Task: estimate the PBEsol result for cubic calcium chloride (CaCl2) [Fm-3m] (+3% biaxial strain in the (001) plane) (remark: without LO-TO splitting).
Answer: highest zone-center phonon frequency 201 cm-1

Q: What does r2SCAN give for cubic Ti-Ta-Ru compound TiTaRu2 [Fm-3m] (at 3 GPa) (remark: without LO-TO splitting)?
A: The highest zone-center phonon frequency is 228 cm-1.

Task: estimate the GFN1-xTB (tight binding) result for rhombohedral Ga5P4As [R3m] (remark: without LO-TO splitting).
Answer: highest zone-center phonon frequency 340 cm-1

Task: estimate the PBE result for trigonal Al2PSb [P3m1] (remark: without LO-TO splitting).
Answer: highest zone-center phonon frequency 402 cm-1